Simulation summary

LAK + Landauer transport predicts that the hcp Ru(0001) / C11b MoSi2(110) junction (listed from the bottom up, matched at 3:1 surface cells, strained by up to 1.9%, close-packed rows parallel) (remark: the same calculation in r2SCAN missed its lab check on sharp joins of pure metals; an idealized interface; sensitive to the cell, as the crystal has few channels) has an AR of 17.0 fΩ m², a mean electron reflectance for upward incidence from the lower Ru of 97.4 %, a mean reflection probability, electrons incident from upper MoSi₂ of 58.1 % and a Landauer conductance per unit area of 0.04563 ×10¹⁵ S/m².

rev-vdW-DF2 predicts that NbBr₅(a) + H(a) → NbBr₄(a) + HBr(a) on NbSi₂(101̄2) (Si-terminated) (remark: this method puts whole depositions too far uphill) has a surface reaction energy ΔE, each adsorbate in its own cell of 0.79 eV.

LDA + Kubo-Greenwood on PBEsol geometries gives randomly distributed Al vacancies in Al3 Ru2 (I4/mmm, No. 139) (12.0 per 100 lattice sites, or 20% of the Al sites, atoms at rest, averaged over directions) (remark: not checked against measurements; the lattice partly rebuilt itself on relaxing; a cell changed shape, which a film might not allow; not fully relaxed) a residual electrical resistivity of 184 μΩ-cm and a ratio of residual resistivity ρ0 to defect content of 15 μΩ cm per % of sites.

LDA on r2SCAN+rVV10 geometries predicts that a polar o-phase (Pca21) Hf₀.₅Zr₀.₅O₂ (101) film with 8 layers of metal ions and vacuum on both sides (polar axis c, Hf and Zr in alternate planes, in-plane lattice relaxed, with areas as cut, with 1 × (OH⁻ added on the positive face and H⁺ added on the negative face) per 37 Å² cell) (remark: not checked against measurements) has a surface energy γ (mean of both faces, relative to the crystal and free H2O at 0 K) of 1.21 J/m², an energy with respect to the bulk monoclinic (P21/c) phase and isolated H₂O at 0 K of 391.5 meV per cation and a parent-crystal ΔE vs. bulk monoclinic (P21/c) of 43.3 meV per cation.

PBEsol on HSE06+D3(BJ) geometries gives interstitial H (charge +1; 0.2 Å into the amorphous HfO2 from the interface; nearest its centre are H at 0.0 Å, O at 1.0 Å and S at 2.0 Å) in a stack of amorphous HfO₂ film on a monolayer of MoS₂ (remark: atoms' shifts narrowly missed their lab check; one small model of the interface) an initial-state O 1s binding energy shift due to the defect, for a single atom 3.0 Å from the defect centre of 0.20 eV, an initial-state O 1s binding energy shift due to the defect, for a single atom 3.2 Å from the defect centre of 0.20 eV, an initial-state O 1s binding energy shift due to the defect, for a single atom 3.3 Å from the defect centre of 0.27 eV, an initial-state O 1s binding energy shift due to the defect, for a single atom 3.5 Å from the defect centre of 0.19 eV, an initial-state O 1s binding energy shift due to the defect, for a single atom 3.6 Å from the defect centre of 0.30 eV and a defect-induced initial-state Mo 3d binding-energy shift averaged over 2 atoms 3.7 Å from the defect center of 0.16 eV.

ωB97M-V without VV10//ωB97X-D3(BJ) predicts that gaseous SnH3Ph (name: trihydrido(phenyl)tin) has a total dipole moment of 0.77 D.

PBEsol predicts that Y,Ga-codoped polar orthorhombic (Pca2_1) Hf₀.₅Zr₀.₅O₂ with Y on 6.25% and Ga on 6.25% of the cation sites and compensating vacancies on 3.12% of the O sites (stress-free, one quasi-random Hf14Zr14Y2Ga2O62 cell) (remark: not checked against measurements) has a lattice constant a of 5.244 Å, a b lattice parameter of 5.039 Å and a c of 5.088 Å.

r2SCAN+rVV10 predicts that W impurity replacing Hf at the 180° DW on (010) in the polar o-phase (Pca2_1) of HfO₂ (with the tetragonal pattern kept and the polar layers in register, charge +2, defect at (0, 0, 0) of the non-polar parent's cell, one defect per 53 Å² of wall, wall moving with oxygen staying in its cation tetrahedron) (remark: not checked against measurements) has an intrinsic domain-wall motion barrier (no defect) for the same wall area of 0.264 eV.

rev-vdW-DF2//r2SCAN+rVV10 gives W(NtBu)2(NMe2)2 adsorbed on a free monolayer of MoS2 (coverage 0.72 per nm², intact) (remark: not checked against measurements) an adsorption energy E_ads (negative = exothermic) of -0.81 eV.

HSE06 on r2SCAN+rVV10 geometries predicts that h-BN-like Al₀.₈₃Sc₀.₁₇N with 12.5% In substitution on the cation sublattice, layers constrained to be planar (stress-free, one quasi-random Al34Sc8In6N48 cell) (remark: this method missed its lab check) has a computed electronic band gap (counting any defect levels) of 3.38 eV.

r2SCAN predicts that a Ga atom (neighbours O at 1.80, 1.86 and 1.88 Å; H at 1.64 Å; nearest metal Zn at 2.98 Å; 1.64 Å from the defect) at an O vacancy holding two H (charge 0; as two H on metals; the missing O was bonded to 2 Ga and 1 Zn; nearest metals Ga at 1.7 Å, Ga at 1.9 Å, Zn at 3.4 Å, In at 3.9 Å and Ga at 4.1 Å) in a-InGaZnO₄ at a low density of 5.24 g/cm³ (remark: such values missed their lab check; a learned potential made the glass) has a C_Q (e²qQ/h) of ⁷¹Ga of 13.6 MHz and a quadrupolar asymmetry parameter ηQ of 0.86.

HSE06 ΔSCF gives a Si atom (bonded to 1 H at 1.58 Å, 1 O at 1.63 Å and 2 Si at 2.34 to 2.37 Å; bonded to the added H; 2.4 Å into the Si from the interface) at interstitial H (charge +1; 1.9 Å into the Si from the interface) in a stack of SiO2 on Si(001) (model 2) (remark: atoms' shifts narrowly missed their lab check; one small model of the interface; the frozen core made Si's shifts 12% too large in test molecules) a ΔBE (Si 2p, same atom, with defect minus without) of 1.19 eV.